At the HSE06 level, V_Pd^{0} (next to 3 Al, 1 In and 9 Pd) in triclinic Pd8InAl2 intermetallic in P-1 (supercell of 33 atoms) shows a density of states N(E) averaged over approximately EF ± 0.4 eV of 0.279 states/eV per atom.
According to r2SCAN, monoclinic zinc cobalt aluminum silicide ZnCo5Al3Si6 in C2/m (pair in the close arrangement) has a density of states N(E) averaged over approximately EF ± 0.4 eV of 0.234 states/eV per atom.
At the r2SCAN level, Nb_V in cubic VMo intermetallic in Pm-3m (substituted fraction x = 1/16) shows a density of states N(E) averaged over approximately EF ± 0.4 eV of 0.806 states/eV per atom.
At the r2SCAN level, Ag_Cu in rhombohedral TiNb3Co7Cu intermetallic in R3m (substituted fraction x = 1/4) shows a density of states N(E) averaged over approximately EF ± 0.4 eV of 1.275 states/eV per atom.
At the mBEEF level, V_Sn^{0} in tetragonal LaAu5Ga2Sn intermetallic in P4/mmm (supercell of 36 atoms) shows a density of states N(E) averaged over approximately EF ± 0.4 eV of 0.368 states/eV per atom.
At the r2SCAN level, F_O (site 3 of 4) in monoclinic Y5Ge2O12 in C2/m (substituted fraction x = 1/24) shows a density of states N(E) averaged over approximately EF ± 0.4 eV of 0.567 states/eV per atom.
According to HSEsol, a vanadium substitutional on niobium (site 1 of 2) in hexagonal Nb4B2SnAs in P-6m2 (substituted fraction x = 1/16) has a density of states N(E) averaged over approximately EF ± 0.4 eV of 0.277 states/eV per atom.
At the r2SCAN level, V_Mn^{0} in tetragonal lanthanum manganese aluminum carbide LaMn2Al2C in P4/mmm (supercell of 24 atoms) (remark: doubtful: the cells may be in different spin or electronic states, so their differences needn't come from the stated change) shows a density of states N(E) averaged over approximately EF ± 0.4 eV of 0.498 states/eV per atom and a spin polarization around the Fermi energy of -12.27 %.